DFT results

* Pb2Tb2O7 [Fd-3m]: r2SCAN volume 13.8 Å³/atom
* LiMnBr3 [P21/m]: r²SCAN+U+rVV10 electron mass within layers 1.8 m_e, electron density of states mass 4.6 m_e, effective density of conduction states at 300 K 2.5e+20 per cm³, distance to the next conduction band of its spin 0.01 eV, hole mass 2.4 m_e, hole mass within layers 3.2 m_e
* Na2MnP5O15 [P21/m]: r²SCAN+U shifted to the HSE06 gap onset of direct absorption at 1 per μm 4.15 eV, calculated onset above band gap 0.57 eV, onset of direct absorption at 10 per μm 4.25 eV, direct absorption at 589 nm 0.00 per μm, efficiency of an ideal solar cell 0.5 μm thick by direct absorption 0.2 %
* Mn2InCr3Se8 [R-3m]: r²SCAN shifted to the HSE06 gap refractive index at long wavelengths 2.99, electronic permittivity 8.97, refractive index at 589 nm 3.77, birefringence at long wavelengths 0.013, birefringence at 589 nm 0.016, onset of direct absorption at 1 per μm 1.68 eV